hybrid DFT (HSE06) predicts that ordered In0.5Ga0.375Al0.125N [Cmm2] has a calculated widest gap near the Fermi level of 1.724 eV and a calculated gap between filled and empty levels of 1.724 eV.

hybrid DFT (HSE06) predicts that Mn substituting for Cd in Cd2GeAs4 [Pnma] (1 in 8) has a calculated widest gap near the Fermi level of 0.626 eV, a calculated gap between filled and empty levels of 0.626 eV, a net spin moment of the cell of 5 μB and a largest spin moment on one atom of 4.438 μB.